Simulation summary

Ga4N3P (space group Cm)
functional: r2SCAN meta-GGA
bulk modulus: 148 GPa

triclinic Sb2OSeS (space group No. 1)
functional: DFT-LDA
remark: doubtful: the cells may differ in a second way, such as a distortion that only some of them made, so their differences needn't come from the stated change
calculated bandgap: 0.30 eV